Calculated properties

According to PW6B95-D3(BJ)//ωB97X-D3(BJ), the reactant adduct in the vapor-phase ligand-exchange step NbF$_{5}$ + SiCl(CH$_{3}$)$_{3}$ → NbClF$_{4}$ + SiF(CH$_{3}$)$_{3}$ (multiplicity = 1) (remark: not checked against measurements) has a 298 K enthalpy referenced to the isolated reactants of -42.2 kJ/mol. At the PBE0-D3(BJ)//ωB97X-D3(BJ) level, an intermediate of the gas-phase ligand exchange Hf(CH3O)4 + SiH3N(CH3)2 → Hf(N(CH3)2)(CH3O)3 + SiH3OCH3 (singlet state, after bond formation but before bond cleavage) (remark: not checked against measurements) shows a 298 K enthalpy referenced to the isolated reactants of -49.5 kJ/mol. At the PBE0-D3(BJ)//ωB97X-D3(BJ) level, the reactant complex of the gas-phase protolysis BBr3 + CH3CH2OH → BBr2OCH2CH3 + HBr (singlet) (remark: not checked against measurements) shows a 298 K enthalpy referenced to the isolated reactants of -62.2 kJ/mol. According to PBE0-D3(BJ)//ωB97X-D3(BJ), the WCl$_{5}$···cyclo[OSiH$_{2}$OSiH$_{2}$OSiH$_{2}$OSiH$_{2}$] reactant complex leading to W(OSiH$_{2}$OSiH$_{2}$OSiH$_{2}$OSiH$_{2}$Cl)Cl$_{4}$ in the gas phase (doublet; second reactant: a molecular model of a siloxane ring of four Si; surface modeled: silica) (remark: not checked against measurements; strong spin-orbit coupling is left out) has a 298 K enthalpy referenced to the isolated reactants of -44.3 kJ/mol. According to PBE0-D3(BJ)//ωB97X-D3(BJ), an intermediate of the gas-phase ligand exchange W((CH3)3CN)2(N(CH3)2)2 + BH3 → WH((CH3)3CN)2(N(CH3)2) + BH2N(CH3)2 (singlet state, after bond formation but before bond cleavage) (remark: not checked against measurements) has a 298 K enthalpy referenced to the isolated reactants of -167.7 kJ/mol. At the PBE0-D3(BJ)//ωB97X-D3(BJ) level, a ligand-exchange intermediate for RuOF$_{4}$(g) + AlI$_{3}$(g) → RuOF$_{3}$I(g) + AlFI$_{2}$(g) (singlet state, after bond formation but before bond cleavage) (remark: not checked against measurements) shows a 298 K enthalpy referenced to the isolated reactants of -137.1 kJ/mol. At the r2SCAN-D4//ωB97X-D3(BJ) level, the prereactive complex in the gas-phase abstraction reaction of IrCl(CO)$_{3}$ with SiH$_{3}$ forming Ir(CO)$_{3}$ and SiH$_{3}$Cl (S = 1/2) (remark: not checked against measurements; strong spin-orbit coupling is left out) shows a 298 K enthalpy referenced to the isolated reactants of -149.7 kJ/mol. According to r2SCAN-D4//ωB97X-D3(BJ), the product complex of the gas-phase ligand exchange ReCl5 + BH3 → ReHCl4 + BH2Cl (triplet) (remark: not checked against measurements; strong spin-orbit coupling is left out) has a 298 K enthalpy referenced to the isolated reactants of -110.7 kJ/mol. At the PBE0-D3(BJ)//ωB97X-D3(BJ) level, an intermediate of the gas-phase reaction Mo(N(CH3)2)4 + Si(NH2)4 → Mo(N(CH3)2)3(NH2) + Si(NH2)3(N(CH3)2) (singlet, with both the old and the new bonds; second reactant: a molecular model of an amino group; surface modeled: silicon nitride) (remark: not checked against measurements; spin-contaminated) shows a 298 K enthalpy referenced to the isolated reactants of 9.2 kJ/mol. According to ωB97M-V//ωB97X-D3(BJ), the reactant complex of the gas-phase abstraction Rh(EtCp)(CO)2 + O → Rh(cyclo[C(CH2CH2)CHCHCHCH])(CO)2 + OH (total spin 1) (remark: not checked against measurements) has a 298 K enthalpy referenced to the isolated reactants of -63.5 kJ/mol. At the ωB97M-V//ωB97X-D3(BJ) level, the complex between the products Rh(CH$_{3}$CH$_{2}$O)(CO)$_{2}$ and CH$_{3}$CHCH$_{2}$ of the gas-phase Rh(CH$_{2}$CHCH$_{2}$)(CO)$_{2}$ + CH$_{3}$CH$_{2}$OH protolysis (multiplicity = 1) (remark: not checked against measurements) shows a 298 K enthalpy referenced to the isolated reactants of 4.4 kJ/mol. At the PW6B95-D3(BJ)//ωB97X-D3(BJ) (ωB97X-V for some structures) level, the product complex of the gas-phase ligand exchange Ru(acac)2(CO)2 + BH3 → RuH(acac)(CO)2 + BH2OC(CH3)(CHC(CH3)(O)) (singlet; acac: acetylacetonate) (remark: not checked against measurements) shows a 298 K enthalpy referenced to the isolated reactants of -185.8 kJ/mol. At the r2SCAN-D4//ωB97X-D3(BJ) level, the reactant complex (RC) for the ligand-exchange reaction VCl4 + AlH(CH3)2 → VHCl3 + Al(CH3)2Cl in the gas phase (in the doublet electronic state) (remark: not checked against measurements) shows a 298 K enthalpy referenced to the isolated reactants of -23.6 kJ/mol. According to PW6B95-D3(BJ)//ωB97X-D3(BJ), the reactant complex of the gas-phase abstraction Ni(tmeda)Cl2 + Cl → Ni(CH3N(CH3)CH2CHN(CH3)CH3)Cl2 + HCl (doublet; tmeda: tetramethylethylenediamine) (remark: not checked against measurements; spin-contaminated) has a 298 K enthalpy referenced to the isolated reactants of -96.2 kJ/mol. At the r2SCAN-D4//ωB97X-D3(BJ) level, the reactant complex of the gas-phase ligand exchange Cu(P(CH3)3)(acac) + SiH3N(CH3)2 → Cu(N(CH3)2)(P(CH3)3) + SiH3OC(CH3)(CHC(CH3)(O)) (singlet; acac: acetylacetonate) (remark: not checked against measurements) shows a 298 K enthalpy referenced to the isolated reactants of -45.8 kJ/mol. According to PBE0-D3(BJ)//ωB97X-D3(BJ), the reactant complex of the gas-phase abstraction Ti(N(CH3)2)2Cl2 + O → Ti(CH3NCH2)(N(CH3)2)Cl2 + OH (triplet) (remark: not checked against measurements) has a 298 K enthalpy referenced to the isolated reactants of -303.1 kJ/mol. At the r2SCAN-D4//ωB97X-D3(BJ) level, an intermediate of the gas-phase ligand exchange Co(EtCp)2 + AlH3 → CoH(EtCp) + AlH2(EtCp) (doublet, old and new bonds both present) (remark: not checked against measurements) shows a 298 K enthalpy referenced to the isolated reactants of -75.9 kJ/mol. According to ωB97M-V//ωB97X-D3(BJ), the product complex of the gas-phase protolysis MoH2(EtCp)2 + N2H4 → MoH2(NH2NH)(EtCp) + EtCpH (singlet; EtCpH: 1-ethylcyclopentadiene) (remark: not checked against measurements) has a 298 K enthalpy referenced to the isolated reactants of 94.7 kJ/mol. According to r2SCAN-D4//ωB97X-D3(BJ), the reactant complex of the gas-phase protolysis Ir(acac)(CO)2 + (CH3)2NNH2 → Ir(CH3N(CH3)NH)(CO)2 + Hacac (singlet; Hacac: acetylacetone (enol), acac: acetylacetonate) (remark: not checked against measurements) has a 298 K enthalpy referenced to the isolated reactants of -26.8 kJ/mol. According to PBE0-D3(BJ)//ωB97X-D3(BJ), the reactant complex of the gas-phase abstraction Ru(MeCp)2 + H → Ru(cyclo[C(CH2)CHCHCHCH])(MeCp) + H2 (S = 1/2) (remark: not checked against measurements) has a 298 K enthalpy referenced to the isolated reactants of -0.2 kJ/mol. According to PW6B95-D3(BJ)//ωB97X-D3(BJ), the prereactive complex in the gas-phase abstraction reaction of Ta(CH$_{3}$)$_{3}$Cl$_{2}$ with CH$_{3}$ forming Ta(CH$_{3}$)$_{3}$Cl and CH$_{3}$Cl (S = 1/2) (remark: not checked against measurements; strong spin-orbit coupling is left out) has a 298 K enthalpy referenced to the isolated reactants of -3.1 kJ/mol. According to r2SCAN-D4//ωB97X-D3(BJ), the reactant adduct in the vapor-phase ligand-exchange step SnHCl + BH$_{3}$ → SnH$_{2}$ + BH$_{2}$Cl (multiplicity = 1) (remark: not checked against measurements) has a 298 K enthalpy referenced to the isolated reactants of -164.9 kJ/mol. According to r2SCAN-D4//ωB97X-D3(BJ), the reactant complex of the gas-phase abstraction Ir(EtCp)(CO)2 + CH3 → Ir(cyclo[C(CH2CH2)CHCHCHCH])(CO)2 + CH4 (S = 1/2) (remark: not checked against measurements) has a 298 K enthalpy referenced to the isolated reactants of -4.9 kJ/mol. According to PW6B95-D3(BJ)//ωB97X-D3(BJ), a ligand-exchange intermediate for Nb(CH$_{3}$)Cl$_{4}$(g) + Al(CH$_{3}$)$_{3}$(g) → Nb(CH$_{3}$)$_{2}$Cl$_{3}$(g) + Al(CH$_{3}$)$_{2}$Cl(g) (singlet state, after bond formation but before bond cleavage) (remark: not checked against measurements) has a 298 K enthalpy referenced to the isolated reactants of -54.6 kJ/mol.